Calculated properties

short-circuited Ru(0001)/wurtzite Zn$_{0.67}$Mg$_{0.33}$O(0001)/Ru(0001) capacitor, 8 cation planes thick, ordered alloy with zigzag chains of the rarer cation, hcp Ru strained to fit the film, abrupt single-domain model, planes counted from the interface that the polarization points away from by r2SCAN+rVV10 (remark: not checked against measurements) => DOS(E$_{F}$) of cation plane 1 0.017 per eV per cation, DOS(E$_{F}$) of cation plane 2 0.0016 per eV per cation, DOS(E$_{F}$) of cation plane 3 0.00042 per eV per cation, DOS(E$_{F}$) of cation plane 4 0.00014 per eV per cation, DOS(E$_{F}$) of cation plane 5 9.4e-05 per eV per cation, DOS(E$_{F}$) of cation plane 6 0.00039 per eV per cation
tetragonal KNbO$_{3}$(001) thin film (space group P4mm) with rhodium (001) top and bottom electrodes shorted together, 16 cation planes thick, ending in NbO2 below and KO above, fcc Rh strained to fit the film, abrupt single-domain model, polarized toward the top interface, reached by spontaneous reversal from the opposite polarity, planes counted from the interface that the polarization points away from by r2SCAN+rVV10 (remark: not checked against measurements) => DOS(E$_{F}$) of cation plane 1 0.13 per eV per cation, DOS(E$_{F}$) of cation plane 2 0.0038 per eV per cation, DOS(E$_{F}$) of cation plane 3 0.0063 per eV per cation, DOS(E$_{F}$) of cation plane 4 0.00013 per eV per cation, DOS(E$_{F}$) of cation plane 5 0.00047 per eV per cation, DOS(E$_{F}$) of cation plane 6 6.2e-06 per eV per cation
FE Hf$_{0.5}$Zr$_{0.5}$O$_{2}$(111) (Pca2_1) between (111)-oriented platinum plates with no voltage across them, 6 cation planes thick, ordered alloy, fcc Pt strained to fit the film, abrupt single-domain model, polarization counted from cubic fluorite, with Y in place of all the outermost cations and 1/2 O removed for each outermost cation at its top interface, polarized toward the top interface, planes counted from the interface that the polarization points away from by r2SCAN+rVV10 (remark: not checked against measurements; an electrode reconstructed) => DOS(E$_{F}$) of cation plane 1 0.030 per eV per cation, DOS(E$_{F}$) of cation plane 2 0.0020 per eV per cation, DOS(E$_{F}$) of cation plane 3 0.00011 per eV per cation, DOS(E$_{F}$) of cation plane 4 8e-05 per eV per cation, DOS(E$_{F}$) of cation plane 5 0.0018 per eV per cation, DOS(E$_{F}$) of cation plane 6 0.053 per eV per cation